Task: estimate the r²SCAN+rVV10 result for BaHg(CO3)2 [R-3].
Answer: ρ_calc 5.34 g/cm³, energy relative to the most stable decomposition products 44 meV atom⁻¹ and atomisation energy per atom 5.28 eV/atom